Simulation summary

Formula, Symmetry, System, Functional, Remark, Result
Al₃Si₅N₉O, "Pbcm, No. 57", -, DFT-PBEsol, -, lowest optical phonon at the zone centre (negative if imaginary) -274.8 cm⁻¹; mean electronic relative permittivity 4.963; long-wavelength refractive index (mean over directions) 2.228
MnFe₂Ge₃, "Cmmm, No. 65", -, hybrid DFT (HSE06), doubtful, lowest optical phonon at the zone centre (negative if imaginary) 102.4 cm⁻¹
Ti4Ir3, R-3, -, DFT-PBEsol, -, lowest optical phonon at the zone centre (negative if imaginary) 64.36 cm⁻¹
Co10FeCu, Cm, -, PET-OMat-S (machine-learned potential), -, lowest optical phonon at the zone centre (negative if imaginary) 113.7 cm⁻¹
Ir4Au5Ni, P4/mmm, -, SevenNet-0 (machine-learned potential), -, lowest optical phonon at the zone centre (negative if imaginary) 20.32 cm⁻¹
Pt₃Cu₃Al₂, "Pmmm, No. 47", -, EAM (force field), doubtful: it relaxed to a cell whose proportions differ from the given one's by over 8%, lowest optical phonon at the zone centre (negative if imaginary) 77.76 cm⁻¹
Ca₂IrAlO₆, "C2/m, No. 12", -, MACE-MPA-0 (machine-learned potential), -, lowest optical phonon at the zone centre (negative if imaginary) 86.43 cm⁻¹
C₂₀H₂₀F₆O₄PS₁₂, "P1̄, No. 2", at 1.5 GPa, r2SCAN+D3(BJ), -, lowest optical phonon at the zone centre (negative if imaginary) 39.74 cm⁻¹
C₁₀H₄N₂S₂, "P1̄, No. 2", at 4 GPa, HSE06+D3(BJ), -, lowest optical phonon at the zone centre (negative if imaginary) 74.73 cm⁻¹
Nb7Cr, I4/mmm, -, MACE-MPA-0 (machine-learned potential), -, lowest optical phonon at the zone centre (negative if imaginary) 116.4 cm⁻¹
Ti₆CoPd, "Pm3̄, No. 200", -, DFT (r2SCAN), -, lowest optical phonon at the zone centre (negative if imaginary) 107.7 cm⁻¹
C₁₀H₁₄FeN₄O₁₂, "P1̄, No. 2", at 4 GPa, r2SCAN+rVV10, -, lowest optical phonon at the zone centre (negative if imaginary) 70.00 cm⁻¹
NiTiO3, Pnma, -, PET-OMat-S (machine-learned potential), -, lowest optical phonon at the zone centre (negative if imaginary) -238.5 cm⁻¹
MgCd3STe3, R3m, -, PET-OMat-S (machine-learned potential), -, lowest optical phonon at the zone centre (negative if imaginary) 23.21 cm⁻¹
Sc₃SnP₂, "P6₃/mmc, No. 194", -, HISS, -, lowest optical phonon at the zone centre (negative if imaginary) 57.26 cm⁻¹
C₁₈H₈N₄O₂, "P2₁/c, No. 14", -, MACE-MPA-0+D3(BJ) (machine-learned potential), doubtful: it relaxed to a cell whose proportions differ from the given one's by over 8%, lowest optical phonon at the zone centre (negative if imaginary) 26.60 cm⁻¹